With r²SCAN+rVV10, we obtain for AsH3 adsorbed on α-cristobalite SiO2(101) with 4.9 F per nm² (coverage 0.61 per nm², intact) a surface deformation energy of 0.01 eV, a molecular deformation energy on adsorption of 0.00 eV, an adsorbate-surface interaction energy relative to the deformed fragments of -0.25 eV, a ΔE_c,nl on adsorption (nonlocal dispersion term) of -0.13 eV, a ΔZPE_ads of 0.02 eV and a highest harmonic wavenumber of the adsorbate of 2215 1/cm. Calculations on a C atom (bonded to 3 H and C) of intact adsorbed EtCOOH on (2×2)-O_fcc/Ir(111) at θ_O = 0.25 (coverage 0.98 per nm²) with RPBE ΔSCF on r²SCAN+rVV10 geometries (remark: not checked against measurements; at best metastable, as a reacted form is lower; the hole is probably overscreened in this small cell) yield a C 1s core-level shift vs. C bonded to 3 H and C in gaseous propanoic acid (adsorbate-free surface work function added) of -0.46 eV. With r2SCAN meta-GGA, we obtain for an O atom (bonded to 3 Ga; 3.81 Å from the defect) at an O vacancy holding two H (charge +2; as one H on metal and a hydroxyl; the missing O was bonded to 2 Ga and 1 Zn; nearest metals Ga at 1.7 Å, Zn at 2.0 Å, Ga at 2.5 Å, Zn at 2.9 Å and Ga at 3.1 Å) in a-Ga-Zn-O (cation ratio Ga:Zn = 2:1) (remark: such values missed their lab check; a learned potential made the glass; includes a lasting rearrangement of the glass) an electric quadrupole coupling constant C_Q of the O-17 nucleus of 6.30 MHz and an electric field gradient asymmetry parameter of 0.15. Calculations on a surface Zn atom (bonded to 3 O, and to N of the adsorbate; 1.2 Å below the adsorbate-free surface's top heavy atom; one of 2 alike) beside the adsorbed product of the step O-H* + Hf(NMe2)4 → O-Hf(NMe2)3* + HNMe2 on hydroxyl-covered wurtzite-type ZnO(0001) bearing 5.6 bridge-bonded OH groups per square nanometer (coverage 0.92 per nm²) with r²SCAN+rVV10 (remark: the slab has an unscreened polarization field; the product may have lower forms) yield a smallest bonded Zn–O distance of 1.98 Å, a Zn-O bond length (max) of 2.01 Å and an interatomic distance of the Zn-N bond (substrate to adsorbate) of 2.05 Å.